bare Mo(110), S atom (bonded to 4 Mo of the surface) of reacted COS (split into CO (on Mo) and S (on Mo)), coverage 0.89 per nm²; r2SCAN ΔSCF on r2SCAN+rVV10 geometries (remark: not checked against measurements; other products may be lower); core-level S 2p3/2 binding-energy shift (relative to S bonded to C in gaseous COS, after adding the adsorbate-free surface's work function): -4.45 eV; initial-state part of the S 2p3/2 shift (relative to S bonded to C in gaseous COS, after adding the adsorbate-free surface's work function): -0.29 eV; final-state (screening) part of the S 2p3/2 shift (relative to S bonded to C in gaseous COS, after adding the adsorbate-free surface's work function): -4.16 eV
surface of dried amorphous SiO$_2$, with exposed Si atoms under strain and 1.4 free OH per square nanometre, S atom (in CH3O3S; bonded to 3 O and C) of reacted MeSO3H (split into CH3O3S (on Si) and H (on O)), coverage = 0.69/nm2; HSE06 ΔSCF on r2SCAN+rVV10 geometries (remark: not checked against measurements; one small patch, and a learned potential made the glass; the surface is metastable, as it has a lower form; other products may be lower); core-level S 2p3/2 binding-energy shift (relative to S bonded to 3 O and C in gaseous MeSO3H): 0.05 eV
bare GaN(10-10), S atom (in SH; bonded to H, and to Ga of the surface) of reacted H2S (split into SH (on Ga) and H (on N)), coverage 1.01 per nm²; r2SCAN ΔSCF on r2SCAN+rVV10 geometries (remark: not checked against measurements; other products may be lower); core-level S 2p3/2 binding-energy shift (relative to S bonded to 2 H in gaseous H2S): -3.22 eV; initial-state part of the S 2p3/2 shift (relative to S bonded to 2 H in gaseous H2S): -0.75 eV; final-state (screening) part of the S 2p3/2 shift (relative to S bonded to 2 H in gaseous H2S): -2.47 eV
clean (110) surface of RuAl, S atom (in CH3S; bonded to C, and to 2 Ru of the surface) of reacted MeSH (split into CH3S (on Ru) and H (on Ru)), coverage = 1.00/nm2; PBEsol ΔSCF on r2SCAN+rVV10 geometries (remark: not checked against measurements; other products may be lower); core-level S 2p3/2 binding-energy shift (relative to S bonded to H and C in gaseous MeSH, after adding the adsorbate-free surface's work function): -2.27 eV
Ru(0001) slab with an ordered (2×2) overlayer of O adatoms in threefold hcp positions (¼ monolayer), S atom (bonded to 3 Ru of the surface) of reacted COS (split into CO (on Ru) and S (on Ru)), coverage = 0.99/nm2; RPBE ΔSCF on r2SCAN+rVV10 geometries (remark: not checked against measurements; other products may be lower); core-level S 2p3/2 binding-energy shift (relative to S bonded to C in gaseous COS, after adding the adsorbate-free surface's work function): -4.05 eV
MgO(111) (hydroxylated, bridging OH: 13.1 nm⁻²), S atom (in CH3O3S; bonded to 3 O and C) of the adsorbed product of the step OH* + MeSO3H → O3SMe* + H2O, coverage = 1.09/nm2; PBEsol ΔSCF on r2SCAN+rVV10 geometries (remark: not checked against measurements; the product may have lower forms); core-level S 2p3/2 binding-energy shift (relative to S bonded to 3 O and C in gaseous MeSO3H): -3.21 eV
clean Ir(111), S atom (bonded to 2 H, and to Ir of the surface) of intact adsorbed H2S, coverage = 0.98/nm2; r2SCAN ΔSCF on r2SCAN+rVV10 geometries (remark: not checked against measurements; at best metastable, as a reacted form is lower); core-level S 2p3/2 binding-energy shift (relative to S bonded to 2 H in gaseous H2S, after adding the adsorbate-free surface's work function): -0.69 eV; initial-state part of the S 2p3/2 shift (relative to S bonded to 2 H in gaseous H2S, after adding the adsorbate-free surface's work function): 2.80 eV; final-state (screening) part of the S 2p3/2 shift (relative to S bonded to 2 H in gaseous H2S, after adding the adsorbate-free surface's work function): -3.49 eV
bare monoclinic HfO2(001), S atom (in SH; bonded to H, and to Hf of the surface; accepting an H bond from O) of reacted H2S (split into SH (on Hf) and H (on O)), coverage 0.95 per nm²; r2SCAN ΔSCF on r2SCAN+rVV10 geometries (remark: not checked against measurements; the surface is metastable, as it has a lower form; other products may be lower); core-level S 2p3/2 binding-energy shift (relative to S bonded to 2 H in gaseous H2S): -2.49 eV; initial-state part of the S 2p3/2 shift (relative to S bonded to 2 H in gaseous H2S): -0.19 eV; final-state (screening) part of the S 2p3/2 shift (relative to S bonded to 2 H in gaseous H2S): -2.30 eV
clean Rh(111), S atom (bonded to 2 O, and to 2 Rh of the surface) of intact adsorbed SO2, coverage = 1.01/nm2; r2SCAN ΔSCF on r2SCAN+rVV10 geometries (remark: not checked against measurements); core-level S 2p3/2 binding-energy shift (relative to S bonded to 2 O in gaseous SO2, after adding the adsorbate-free surface's work function): -4.62 eV; initial-state part of the S 2p3/2 shift (relative to S bonded to 2 O in gaseous SO2, after adding the adsorbate-free surface's work function): -0.23 eV; final-state (screening) part of the S 2p3/2 shift (relative to S bonded to 2 O in gaseous SO2, after adding the adsorbate-free surface's work function): -4.39 eV
bare (100)-oriented silicon surface with asymmetric dimers in a primitive (2×2) pattern, S atom (bonded to O and 2 Cl) of intact adsorbed SOCl2, coverage = 0.85/nm2; r2SCAN ΔSCF on r2SCAN+rVV10 geometries (remark: not checked against measurements; at best metastable, as a reacted form is lower; a bond of the surface opens; less sure, as electrons probably drifted into a level that the hole pulls down); core-level S 2p3/2 binding-energy shift (relative to S bonded to O and 2 Cl in gaseous SOCl2): -6.10 eV; final-state (screening) part of the S 2p3/2 shift (relative to S bonded to O and 2 Cl in gaseous SOCl2): -3.92 eV
bare TiSi$_2$ (001) substrate (C54 phase), S atom (bonded to H and C, and to Ti of the surface) of intact adsorbed MeSH, coverage = 0.64/nm2; RPBE ΔSCF on r2SCAN+rVV10 geometries (remark: not checked against measurements; the thin slab distorts; the surface is metastable, as it has a lower form); core-level S 2p3/2 binding-energy shift (relative to S bonded to H and C in gaseous MeSH, after adding the adsorbate-free surface's work function): -1.81 eV
bare Cu(111), S atom (in CH3S; bonded to C, and to 2 Cu of the surface; one of 2 alike) of reacted Me2S2 (split into 2 × CH3S (on Cu)), coverage 1.14 per nm²; r2SCAN ΔSCF on r2SCAN+rVV10 geometries (remark: not checked against measurements; other products may be lower); core-level S 2p3/2 binding-energy shift (relative to S bonded to C and S in gaseous Me2S2, after adding the adsorbate-free surface's work function): -2.65 eV; initial-state part of the S 2p3/2 shift (relative to S bonded to C and S in gaseous Me2S2, after adding the adsorbate-free surface's work function): 0.47 eV; final-state (screening) part of the S 2p3/2 shift (relative to S bonded to C and S in gaseous Me2S2, after adding the adsorbate-free surface's work function): -3.12 eV
amorphous Al$_2$O$_3$ with a surface OH density of 7.2 nm⁻², S atom (bonded to H and C, and to Al of the surface) of intact adsorbed EtSH, coverage = 0.90/nm2; r2SCAN ΔSCF on r2SCAN+rVV10 geometries (remark: not checked against measurements; one small patch, and a learned potential made the glass; the surface is metastable, as it has a lower form); core-level S 2p3/2 binding-energy shift (relative to S bonded to H and C in gaseous EtSH): 0.24 eV; initial-state part of the S 2p3/2 shift (relative to S bonded to H and C in gaseous EtSH): 1.35 eV; final-state (screening) part of the S 2p3/2 shift (relative to S bonded to H and C in gaseous EtSH): -1.11 eV
clean (100) surface of TiN, S atom (bonded to H and C, and to Ti of the surface) of intact adsorbed EtSH, coverage = 0.86/nm2; PBEsol ΔSCF on r2SCAN+rVV10 geometries (remark: not checked against measurements); core-level S 2p3/2 binding-energy shift (relative to S bonded to H and C in gaseous EtSH, after adding the adsorbate-free surface's work function): -2.04 eV
clean Ta(110), S atom (in C2H5S; bonded to C, and to 4 Ta of the surface) of reacted EtSH (split into C2H5S (on Ta) and H (on Ta)), coverage = 0.81/nm2; PBEsol ΔSCF on r2SCAN+rVV10 geometries (remark: not checked against measurements; other products may be lower); core-level S 2p3/2 binding-energy shift (relative to S bonded to H and C in gaseous EtSH, after adding the adsorbate-free surface's work function): -1.19 eV
pristine CoSi$_2$(111) terminated by a complete Si–Co–Si triple layer, S atom (bonded to H and C, and to Co of the surface) of intact adsorbed EtSH, coverage = 0.91/nm2; r2SCAN ΔSCF on r2SCAN+rVV10 geometries (remark: not checked against measurements); core-level S 2p3/2 binding-energy shift (relative to S bonded to H and C in gaseous EtSH, after adding the adsorbate-free surface's work function): -0.33 eV; initial-state part of the S 2p3/2 shift (relative to S bonded to H and C in gaseous EtSH, after adding the adsorbate-free surface's work function): 2.75 eV; final-state (screening) part of the S 2p3/2 shift (relative to S bonded to H and C in gaseous EtSH, after adding the adsorbate-free surface's work function): -3.08 eV